C<sub>8</sub>H<sub>8</sub>OS<sub>2</sub> in P-1 by r²SCAN+rVV10 → electron effective mass along a direction 14° from [100] 7.4 m_e, electron effective mass at 13° from [01−1] 13 m_e, electron effective mass at 7° from [1−1−1] 22 m_e